Computed values

When OH* on Rh(211) at an acac precoverage of 1.7 nm⁻² (1.78 nm² cell, acac: acetylacetonate) is calculated with RPBE//rev-vdW-DF2 (remark: the same calculation in rev-vdW-DF2 missed its lab check on clean surfaces), the formation energy (reference species: H2O(g), H2(g)) is -0.12 eV.
We ran optB88-vdW//rev-vdW-DF2 on Al(CH3)2 on EtCp-precovered (3.0 nm⁻²) Al/Ni-terminated NiAl(110) (slab cell with a surface area of 1.64 nm²) (remark: the same calculation in rev-vdW-DF2 missed its lab check on clean surfaces) and found that its reaction energy of formation from solid aluminum, gaseous CH4 and gaseous H2 is 0.79 eV.
When Ir(CH2CHCHCH2)Cp adsorbed on Ir(111) precovered with 1.9 (Cp) per nm² (slab cell with a surface area of 1.61 nm²) is calculated with r2SCAN+rVV10//rev-vdW-DF2 (remark: the same calculation in rev-vdW-DF2 missed its lab check on clean surfaces; the layer has a lower arrangement that the search missed), the formation energy (against Ir(CH2CHCHCH2)Cp(g)) is -1.11 eV.
When C on Hf's site near the interface of monoclinic HfO2(001) on amorphous SiO2 (0.4 Å into the monoclinic HfO2 from interface 2, at a site bonded to 7 O, Fermi level at the VBM of monoclinic HfO2, against graphite and hcp Hf) is calculated with r2SCAN (remark: one site in one model; includes a wider rearrangement of the stack; its depth differs with its charge; not checked against measurements), the formation energy, charge state -2 is 15.41 eV.